Computed values

Q: What does HISS give for a dangling bond on a Si atom with two Si-Ge bonds and one Si-O bond near the interface of a HfO2/SiO2 gate stack on Si0.75Ge0.25(001) pseudomorphically strained to Si (0.4 Å into the Si0.75Ge0.25 from interface 4, the lower (001) face of Si0.75Ge0.25 against SiO2, total charge 0, reaction: Si-H + H′2 → Si-H′ + HH′) (remark: one path at one site in one model; the reactants have a lower arrangement; the same calculation in HSE06 missed its lab check)?
A: The energy of the initial state with respect to a lone neutral passivated site and a free H2 molecule is 0.49 eV.